Calculated properties

compound, symmetry, system, theory, result
Na2NiO3, C2/m, keeping the Na2PdO3 lattice, PBEsol, modulus of rigidity (Hill average) 50.14 GPa; polycrystalline Young's modulus (Hill) 121.1 GPa; Poisson's ratio from the Hill-averaged bulk and shear moduli 0.207; polycrystalline P-wave velocity 5.962 km/s; shear sound speed (polycrystalline) 3.623 km/s
Ta4Ag, I4/m, -, BEEF-vdW, average DOS within approximately ±0.2 eV of the Fermi level 0.837 states/eV per atom